According to B2GP-PLYP-D3(BJ)//ωB97X-D3(BJ), the gas-phase ion-pair formation e⁻ + Se(OH)(OtBu) → Se(OtBu)⁺ + OH⁻ + e⁻ (remark: not checked against measurements) has a thermochemical threshold Eth(0 K) of 9.17 eV.